First-principles data

| formula | theory | remark | ω<sub>max</sub>(Γ) [cm^-1] | lab value |
|---|---|---|---|---|
| diamond (carbon) | LDA | without LO-TO splitting | 1325 | highest zone-centre phonon = 1332 cm⁻¹ (diamond, single crystal, T2g, Raman) |